{"formula": "Sc5As2Te2", "sg": "Cmce", "xc": "DFT-r2SCAN", "bulk modulus [GPa]": 71}
{"formula": "Ba₆SbTe₂I₃", "sg": "No. 12", "xc": "r²SCAN+rVV10", "bulk modulus [GPa]": 28}
{"formula": "Rb2Sn(IO3)6", "sg": "R-3", "xc": "DFT-r2SCAN", "bulk modulus [GPa]": 27}
{"formula": "Ti₃Cu₂In₂", "sg": "No. 65", "xc": "DFT-r2SCAN", "bulk modulus [GPa]": 112}